Task: estimate the GGA-PBEsol result for Nb$_2$CN (P3m1, trigonal) (+1.2% uniaxial strain along [1-100]).
Answer: unit cell dimension a 3.287 Å, length of lattice vector c 5.768 Å, density 6.584 g/cm³, mean nearest-neighbor separation 2.018 Å, minimum first-shell coordination distance d$_{min}$ of N 2.015 Å and distance from nitrogen to the furthest atom in its first coordination sphere 2.086 Å